First-principles data

| Formula | Space group | Case | Method | Result |
|---|---|---|---|---|
| ordered Cd0.5Zn0.5S | - | film with its surfaces parallel to the (11-20) planes, about 8 Å thick (on the ordered crystal's own axes), with Te for the outermost S | GGA-PBEsol | mean nearest-neighbour (NN) spacing 2.372 Å; height difference Δz between the highest and lowest atoms 7.416 Å; substituent–host nearest-neighbor distance in the film 2.559 Å |
| Ni2LaGe2(1 0 0) slab | I4/mmm, #139 | 6.2 Å film | GGA-PBEsol | mean nearest-neighbour (NN) spacing 2.457 Å; extent of the slab's atomic coordinates along the surface normal 4.300 Å; minimum interatomic distance 2.253 Å |
| PbGeCSi(11-20) slab | R3m, #160 | 3.8 Å film | GGA-PBEsol | mean nearest-neighbour (NN) spacing 2.038 Å; extent of the slab's atomic coordinates along the surface normal 2.924 Å; minimum interatomic distance 1.784 Å |
| rock-salt SnAs | Fm-3m | (001) surface, 11.4 Å film | GGA-PBEsol | mean nearest-neighbour (NN) spacing 2.779 Å; extent of the slab's atomic coordinates along the surface normal 9.102 Å; minimum interatomic distance 2.746 Å |